Computed values

Task: estimate the r2SCAN result for F solute at the Cu(111)∥bcc-Ta(110) CSL interface (energetically preferred site, coverage of one solute per 0.78 nm², surface cells matched 14:10, misorientation 10.2°, Ta in-plane strains 3.1% and -2.7%) (remark: an idealized interface, with no sites tried inside the Ta).
Answer: solute-to-nearest-Ta distance for the F solute 2.12 Å, solute-to-nearest-Cu distance for the F solute 2.78 Å, Bader charge of the F solute -0.87 e and V_Voronoi of the F solute 12.2 Å³

Task: estimate the r2SCAN result for fluorine at the coincidence boundary joining the (110) planes of molybdenum and body-centred cubic tantalum (energetically preferred site, coverage of one solute per 0.63 nm², surface cells matched 9:8, misorientation 19.5°, Ta in-plane strains 1.1% and 1.1%) (remark: an idealized interface, with no sites tried inside the Ta; an atom of the conductor has entered the other material; a lower, rearranged form isn't counted).
Answer: solute-to-nearest-Ta distance for the F solute 2.15 Å, solute-to-nearest-Mo distance for the F solute 2.70 Å, Bader charge of the F solute -0.84 e and V_Voronoi of the F solute 15.1 Å³